Within PBEsol, HfCu in Pm-3m is found to have a density of states within about 0.2 eV of the Fermi energy of 1.431 states/eV per atom, an average Fermi velocity of 2.641 10⁵ m/s and a ΔE relative to Cm of 40.39 meV per atom.
Within r2SCAN+D3(BJ), AlPSe$_4$ in I222 is found to have an atomic volume of 27.9 Å3/atom.
Sc$_4$YAl$_2$N$_7$ in R3m was studied in PET-OMAD-S (machine-learned potential), where its atomic volume equals 10.8 Å3/atom.
Within r2SCAN+rVV10, W$_4$S$_3$Se$_5$ in Cm (Cm order with 55% unlike pairs) (remark: doubtful: it includes the strain energy of another functional's geometry) is found to have a formation energy from the elements of -0.74 eV per atom.
Within rSCAN, Pb$_2$BiTaO$_6$ in Amm2 (+2.25% shear strain between [001] and [100]) is found to have a calculated direct band gap of 2.231 eV.
NbMo2ReS8 in P3m1 (-3% biaxial strain in the (0001) plane) was studied in LDA, where its magnetization M equals 0.00 μB/atom.
Sc$_2$GaAlO$_6$ in Cm was studied in SevenNet-l3i5+D3(BJ) (machine-learned potential), where its formation energy from the elements equals -2.97 eV per atom.
TiBiFe2O6 in R3 was studied in LAK (remark: doubtful: it includes the strain energy of another functional's geometry), where its formation energy from the elements equals -2.05 eV per atom.
TiCo$_2$Be in Fm-3m was studied in PBEsol, where its average Fermi velocity equals 3.271 10⁵ m/s.
half-Heusler TiPtSn in F-43m was studied in GW (G₀W₀@PBE), where its calculated band-gap energy equals 1.00 eV.
Within PBE+D3(BJ), ScSbSe$_2$Te in R3m (+0.75% uniaxial strain along [1-100]) is found to have an average Poisson strain of -0.206 %.
HfTi3Si3Ge in Pm was studied in PBEsol, where its density of states within about 0.2 eV of the Fermi energy equals 0.306 states/eV per atom.
MnS in I-4m2 (-2.25% biaxial strain in the (001) plane, other dimensions held) was studied in PBEsol, where its magnetization M equals 0.00 μB/atom.
MnZn$_4$Se$_5$ in R3m was studied in PBE (remark: doubtful: it includes the strain energy of another functional's geometry), where its formation energy from the elements equals -0.63 eV per atom.
Within PBE, Cd$_2$SnGeO$_6$ in R3 is found to have an atomic volume of 11.8 Å3/atom.
Mg$_2$TiGeO$_6$ in R3 (-0.5% uniaxial strain along [0001]) was studied in MACE-MPA-0+D3(BJ) (machine-learned potential), where its atomic volume equals 10.1 Å3/atom.